At the TPSS level, a free-standing 2D crystal of IrCoCl6 shows a conduction band minimum below the vacuum level of 5.32 eV. At the optB86b-vdW level, NbWSe4 [P-6m2] shows a calculated band gap of 0.00 eV. According to PBEsol, Sn3S2Se [Immm, no. 71] (in the unit cell of Pb3S2Se) has a mean nearest-neighbour distance of 2.952 angstrom and a mean Sn-site bond distance (CN = 6) of 2.985 angstrom. According to LDA, AlInNSb [P3m1, no. 156] (+2% [0001] uniaxial strain) has a minimum optical phonon frequency ω_min at the Γ point (imaginary modes negative) of 64.90 cm^-1. At the SCAN level, VCdO3 [P4mm, no. 99] (in the unit cell of PbVO3) shows a near-Fermi-level density of states (DOS, window half-width ≈ 0.2 eV) of 0.146 states/eV per atom, a spin polarization P close to the Fermi level of 77.85 % and a maximum local spin moment of 0.899 Bohr magnetons. According to GFN1-xTB (tight binding), SiGe [P63/mmc, no. 194] has a volume per atom of 18.6 Å³ per atom. According to PET-OMAD-S (machine-learned potential), Zr10CrSb5 [I422] (+1% uniaxial strain along [110]) has a volume per atom of 21.1 Å³ per atom. According to PBEsol, Zr2SrBa3O8 [Amm2, no. 38] (-1.5% [001] uniaxial strain) has a volume per atom of 16.1 Å³ per atom.